Simulation summary

Crystal & Space group & Theory & Remark & Result \\
\hline
S6 Sr1 Y5 & #12 & r2SCAN & - & mean Sr Bader volume 17.0 Å³; mean Y Bader volume 15.6 Å³; mean S Bader volume 28.0 Å³ \\
O7 Se1 Te2 & #31 & r2SCAN+rVV10 shifted to the HSE06 gap & - & refractive index n (λ → ∞) 2.00; high-frequency dielectric constant 4.01; n(589 nm) 2.06; long-wavelength birefringence 0.056; Δn at 589 nm 0.059; Abbe number 26 \\
Hf2PTe & P63/mmc & r2SCAN & - & volume-normalized absorption cross section of a small nanosphere in water (400–700 nm) 18 μm²/μm³; volume-normalized absorption cross section of a small nanosphere in water (700–1350 nm) 6.0 μm²/μm³ \\
Bi1 Mg3 & #139 & r2SCAN & - & N(EF) 0.36 per eV per atom \\
Ge1 Pd5 Si1 & #123 & r2SCAN & - & Si 3p orbital occupancy per atom 2.8; Si 3p-band center vs. EF (occupied states) -4.23 eV \\
C10H14O5 & #2 & r2SCAN+rVV10 & - & slope of Eg versus pressure -53.5 meV/GPa; computed bandgap volume deformation potential αV 0.66 eV; computed logarithmic volume derivative of the minimum direct bandgap 0.66 eV; bulk modulus −V(∂P/∂V) 12.3 GPa \\
Pt6 Sc1 Sn1 & #123 & r2SCAN & - & Sc 3d orbital occupancy per atom 1.8; Sc 3d-band center vs. EF (occupied states) -3.20 eV; Pt 5d orbital occupancy per atom 9.0; Pt 5d-band center vs. EF (occupied states) -3.40 eV; Sn 5s orbital occupancy per atom 1.5; Sn 5s-band center vs. EF (occupied states) -8.00 eV \\
As2 Ba1 S4 & #14 & r2SCAN+rVV10 & - & computed Eg^dir 1.71 eV \\
La1 O6 Sr2 W1 & #2 & r2SCAN+U & - & B/G ratio 2.52; speed of sound (longitudinal) 5.49 km/s; shear wave velocity 2.80 km/s; average sound velocity 3.14 km/s; Debye temperature θD 378 K; minimum lattice thermal conductivity κ_min 1.0 W/m·K \\
KTl2MnCl6 & P-1 & r2SCAN+U+rVV10 & - & Vzz(Mn) -3.22 ×10²¹ V/m²; η of the EFG at Mn 0.10; magnitude of e²qQ/h at the Mn site 25.7 MHz; highest pure quadrupole resonance frequency of manganese 7.69 MHz \\
S4 Se2 Ta2 W1 & #156 & r2SCAN+rVV10 & - & total magnetic moment per atom 0.1 Bohr magnetons per atom \\
Cr1 Fe1 O3 & #148 & r2SCAN & - & average spin moment per Fe atom including induced moments 4.71 μB; average spin moment per Cr atom including induced moments 2.72 μB \\
In1 Mg1 N1 Sc2 & #123 & r2SCAN & - & plasma frequency 1.31 eV; rms Fermi velocity ⟨v_F²⟩^(1/2) 3.66 ×10⁵ m/s; ρλ 132 ×10⁻¹⁶ Ω m²; minimum plasma frequency 1.29 eV; plasma frequency along the direction where it is highest 1.36 eV; figure of merit ρλ along the optimal transport axis 129 ×10⁻¹⁶ Ω m² \\
Ba2 H1 O6 Ru1 & #8 & r2SCAN & - & effective mass of holes in the b direction 5.8 mₑ; effective mass of holes at 4° to the ab-plane normal 8.4 mₑ \\
Bi1 Cl6 Cu1 Tl1 & #5 & r2SCAN+U+rVV10 & - & mean atomic volume 29 Å3/atom \\
Al1 Ga2 Sr2 & #12 & r2SCAN & - & distance between the nearest gallium and aluminum atoms 2.71 Å; distance between the nearest strontium and gallium atoms 3.23 Å \\
Al1 Au1 Ga1 Ti1 & #47 & r2SCAN & - & average imaginary part of the interband relative permittivity (800–2500 nm) 21 \\
Pd4Au & Immm & r2SCAN & - & magnitude of the Pd spin magnetic moment with spin-orbit coupling 0.30 μB; net μ_spin (SOC) 1.20 μB per formula unit \\
Ti5Mn4 & P-3m1 & r2SCAN & metallic, and in good metals electrons carry most of the heat & B/G ratio 1.47; speed of sound (longitudinal) 5.11 km/s; shear wave velocity 3.05 km/s; average sound velocity 3.38 km/s; Debye temperature θD 410 K; minimum lattice thermal conductivity κ_min 1.0 W/m·K \\
Ge2 La1 Rh2 & #139 & r2SCAN & - & Vzz(Ge) 6.04 ×10²¹ V/m²; η of the EFG at Ge 0.00; magnitude of e²qQ/h at the Ge site 28.6 MHz; highest pure quadrupole resonance frequency of germanium 4.77 MHz \\
Au3 Ga1 Zn1 & #11 & r2SCAN & - & Im ε_inter at ħω = 0.5 eV 95; Im ε_inter at ħω = 0.75 eV 70; Im ε_inter at ħω = 1 eV 54; Im ε_inter at ħω = 1.25 eV 42; Im ε_inter at ħω = 1.5 eV 34; Im ε_inter at ħω = 2 eV 20 \\
Ba1 Br6 Hg2 & #15 & r2SCAN+rVV10 & - & Ba 5p orbital occupancy per atom 6.0; centroid of the occupied Ba 5p PDOS (E_VBM = 0) -11.57 eV; Hg 5d orbital occupancy per atom 9.9; centroid of the occupied Hg 5d PDOS (E_VBM = 0) -5.58 eV; Br 4p orbital occupancy per atom 5.6; centroid of the occupied Br 4p PDOS (E_VBM = 0) -1.37 eV \\
K2Na4Ge2O7 & P21 & r2SCAN & - & mean K Bader volume 20.2 Å³; mean Na Bader volume 8.9 Å³; mean Ge Bader volume 8.4 Å³; mean O Bader volume 19.1 Å³ \\
La1 Os2 Si2 & #139 & r2SCAN & - & bulk resistivity times mean free path along the axis where the product is largest 23.5 ×10⁻¹⁶ Ω m² \\